With rev-vdW-DF2, we obtain for Ti_ads on C54-TiSi₂(111) with Si termination and a preadsorbed Si areal density of 8.8 nm⁻² (1.36 nm² of surface per periodic cell) a shortest Ti–Si bond length between adsorbate and surface of 2.40 Å and a minimum Ti-Ti bond length between adsorbate and surface of 2.95 Å.

With ωB97M-V//ωB97X-D3(BJ), we obtain for the gas-phase dissociative ionization e⁻ + Ga(C5Me5)Me2 → Ga(C5Me5)Me + CH3⁺ + 2 e⁻ (remark: not checked against measurements) a thermochemical threshold at 0 K of 12.76 eV.

With r²SCAN (VASP), we obtain for C on Al's site at the intrinsic stacking fault on (111) in AlSb [F-43m] (charge +1) a net atomic charge of C from Bader analysis, site nearest the fault plane of -1.0 e, a minimum C–Sb separation for the site nearest the fault plane of 2.317 Å, an off-site shift Δr(C) at the site closest to the fault of 0.02 Å, a Bader charge of C far from the fault of -1.0 e, a minimum C–Sb distance far from the fault plane of 2.323 Å and an off-site shift Δr(C) at a site remote from the fault of 0.00 Å.

Calculations on gaseous SiCl3N(C(CH3)(NCH3))(CH3) (10 Pa in 100 Pa of N2) with unimolecular rate theory on ωB97M-V//PBE0-D3(BJ) (remark: this method missed its lab check on main-group rates; faster routes may be missing) yield a lg(k/s⁻¹) at 100 °C, total for one-step unimolecular decomposition of -23.6, a lg(k/s⁻¹) at 200 °C, total for one-step unimolecular decomposition of -16.0, a lg(k/s⁻¹) at 300 °C, total for one-step unimolecular decomposition of -11.0, a lg(k/s⁻¹) at 400 °C, total for one-step unimolecular decomposition of -7.4 and a temperature giving a total first-order rate constant of 0.01 s⁻¹ for one-step unimolecular decomposition of 590 °C.

With DD-r²SCAN, we obtain for Re on Ga's site in wurtzite GaN [P63mc] (in its lowest form at each charge) (remark: not checked against measurements) an ε(0/1+) − Ev of 3.12 eV, a pressure dependence of the (+1/0) level above EV, d(ET − EV)/dP of 1 meV/GPa and a pressure coefficient of the (+1/0) transition level relative to the conduction band, as depth below the CBM of 37 meV/GPa.

With PBE0-D3(BJ)//ωB97X-D3(BJ), we obtain for the appearance of H⁺ from gaseous AlHI₂ under electron impact (co-products: AlI₂ + 2 e⁻) (remark: not checked against measurements) a thermochemical threshold at 0 K of 16.81 eV.

With RPBE//rev-vdW-DF2, we obtain for ring cleavage of surface-bound cyclo[CCCH(O)CHCHCH] to give the open-chain species CHCHCHCCCHO* on Mo(110) an ETS − EIS, with the adsorbed reactant as initial state of 0.93 eV.

With r²SCAN+rVV10//rev-vdW-DF2, we obtain for CCNH adsorbed on the Ni/Si termination of NiSi(111) (remark: the same calculation in rev-vdW-DF2 missed its lab check) a formation energy relative to CH₄(g), NH₃(g) and H₂(g) of 3.06 eV.

With PBEsol on HSE06 geometries, we obtain for a Ge dangling bond (backed by two O and one Ge) (charge -1; 1.5 Å into the amorphous GeO2 from the interface; nearest its centre are Ge at 0.0 Å, O at 1.8 Å and O at 1.8 Å) in a stack of GeO2 on Ge(001) (model 2) (remark: atoms' shifts narrowly missed their lab check; one small model of the interface) a defect-induced initial-state Ge 2p CLS of a single atom at 3.3 Å from the centre of the defect of -0.36 eV, a defect-induced initial-state O 1s CLS of a single atom at 3.3 Å from the centre of the defect of -0.16 eV, a defect-induced initial-state O 1s CLS of a single atom at 3.5 Å from the centre of the defect of -0.26 eV, a defect-induced initial-state O 1s CLS of a single atom at 3.6 Å from the centre of the defect of -0.25 eV, a defect-induced initial-state O 1s CLS of a single atom at 3.7 Å from the centre of the defect of -0.42 eV and a defect-induced ΔEB(O 1s) (initial state, one atom 3.8 Å from the defect center, lower of 2 distinct values there) of -0.32 eV.

Calculations on the etch reaction LiF(s) + 2 PMe3(g) → LiF(PMe3)2(g) of bulk LiF [Fm-3m] with HSE06-D3(BJ)//r²SCAN+rVV10 (remark: only r2SCAN+rVV10 has a lab check's verdict) yield a net reaction energy per atom removed of 1.69 eV.

With transition-state theory on r²SCAN+rVV10 (no better than guessing on published processes), we obtain for the initial uptake of SiH3Cl with no inhibitor on bare Si(100), with buckled dimers (p(2×2)) versus dried amorphous SiO2, with strained, exposed Si and 1.4 free OH per nm² (partial pressure of the precursor: 10 Pa) (remark: this method missed its lab check on sticking probabilities; first steps on ideal surfaces, not a film's selectivity; one patch of a glass that a learned potential made; the limits are for a further step that takes 1 s or no time; the slab has a lower form; this approach missed its lab check on selectivity) a lower bound on log10 S at 400 °C (S being the uptake rate on bare Si divided by that on dried SiO₂) of 1.5, a lower bound on log10 S at 500 °C (S being the uptake rate on bare Si divided by that on dried SiO₂) of 1.3, a lower bound on log10 S at 600 °C (S being the uptake rate on bare Si divided by that on dried SiO₂) of 0.7, an upper bound on log₁₀[r_uptake(bare Si)/r_uptake(dried SiO₂)] at T = 400 °C of 3.8, an upper bound on log₁₀[r_uptake(bare Si)/r_uptake(dried SiO₂)] at T = 500 °C of 3.3 and an upper bound on log₁₀[r_uptake(bare Si)/r_uptake(dried SiO₂)] at T = 600 °C of 2.5.

Calculations on the reaction AlH3(N(CH3)3)* → AlH2(N(CH3)3)* + H* on Al/Ni-terminated NiAl(110) precovered with 6.4 Cl per nm² (0.94 nm² of surface per periodic cell) with harmonic transition-state theory on r²SCAN+rVV10//rev-vdW-DF2 (remark: the same calculation in rev-vdW-DF2 missed its lab check on clean surfaces' barriers; the layer rearranges into a higher form than its reference, and a lower one may exist; the search may have missed a lower arrangement of the layer; may be too fast, as any rise to the separated fragments isn't counted) yield a log10 k_fwd (s⁻¹) at 200 °C of 11.3, a log10 k_fwd (s⁻¹) at 300 °C of 11.7, a log10 k_fwd (s⁻¹) at 400 °C of 12.0 and a log10 of the reactive sticking coefficient at 300 °C, neglecting site blocking by the layer of 0.0.

With PBE0-D3(BJ)/SMD//B3LYP-D4, we obtain for the aqueous reaction with reactants H₂O and Ga(OH)₂(AsH₂)(H₂O) and products AsH₃ and Ga(OH)₃(H₂O) (in pure water, 1 M undissociated molecules, continuum solvation only) (remark: checked against only a few measurements) a free-energy change ΔG from reactants to products at 25 °C of 5.7 kJ mol⁻¹.

With scalar-relativistic ωB97M-V, we obtain for an isolated pair of neutral Cd and W atoms (lowest electronic state found, head-on collision, by centre-of-mass energy) (remark: not checked against measurements; lacks spin-orbit coupling, which matters here) a distance of closest approach r0 at E = 1 eV of 2.274 Å, a distance of closest approach r0 at E = 3 eV of 2.085 Å, a distance of closest approach r0 at E = 10 eV of 1.810 Å, a distance of closest approach r0 at E = 30 eV of 1.527 Å and a distance of closest approach r0 at E = 100 eV of 1.222 Å.

Calculations on the reaction SiHOCH(CH2N(CH3)2)(CH3)* → SiOCH(CH2N(CH3)2)(CH3)* + H* on Cu(111) with rev-vdW-DF2 (remark: a lower path, on which other bonds change too, may exist) yield a TS Si···H distance (bond cleavage) of 1.82 Å, a TS imaginary mode frequency with a frozen slab (absolute value) of 294 cm^-1, a q_Bader(ads) at the TS of 0.12 e and a ZPE correction to the forward barrier of -0.06 eV.

Calculations on an O atom (bonded to 3 In and 1 Zn; 2.98 Å from the defect) at an O vacancy holding one H (charge -1; as H on metal; the missing O was bonded to 3 In; nearest metals In at 1.9 Å, In at 1.9 Å, In at 2.0 Å, Zn at 2.9 Å and Ga at 3.5 Å) in InGaZnO₄ quenched into the amorphous state at 3 K ps⁻¹ with DFT-r2SCAN (remark: not checked against measurements; a learned potential made the glass; metals trap two of the electrons, and in HSE06 such forms are almost never as stable as charge +1; includes a lasting rearrangement of the glass; without the cell's charged background, about 0.2 eV higher per unit of positive charge; with the core hole its sign may differ) yield an initial-state O 1s binding energy relative to the average for oxygen in the defect-free film of 0.29 eV and a defect-induced initial-state shift in the O 1s binding energy of the same atom of -0.26 eV.